Computed values

Crystal & Case & Functional & Remark & Activation barrier from the separately adsorbed reactants [eV] \\
\hline
reaction acac* + HI* → Hacac* + I* on Mo(110) & Hacac: acetylacetone (enol), acac: acetylacetonate & r2SCAN+rVV10//rev-vdW-DF2 & the same calculation in rev-vdW-DF2 missed its lab check & 0.09 \\
reaction Ru(chd)(CO)3* + O* → Ru(cyclo[CH2CHCHCHCHCH])(CO)3* + OH* on Ru(10-15) & chd: 1,3-cyclohexadiene & rev-vdW-DF2 & this method missed its lab check; the barrier may be far too high, as the path may not begin at the reactant's lowest pose & 1.42 \\